First-principles data

Task: estimate the PBE result for YLaGe2O7 (space group C2) (remark: doubtful: it includes the strain energy of another functional's geometry).
Answer: formation energy from the elements -2.61 eV atom⁻¹

Q: What does PBE give for magnesium metasilicate (MgSiO3) (space group C2/m)?
A: The formation energy from the elements is -2.70 eV atom⁻¹.
Experiment gives MgSiO3 (enstatite (orthorhombic), Pbca) a formation enthalpy of -1546.8 kJ/mol (298.15 K).

Task: estimate the PBE result for a neutral vacancy on the Ni sublattice (next to 4 As and 8 Ni) in nickel indium arsenide Ni6InAs (space group P4/mmm) (supercell of 32 atoms).
Answer: electronic density of states near the Fermi level (within about 0.4 eV) 0.772 states/eV per atom

Q: What does MACE-MPA-0 (machine-learned potential) give for K3NaTeSO8 (space group P3m1)?
A: The maximum phonon frequency at Γ (simulation cell) is 1061 cm⁻¹.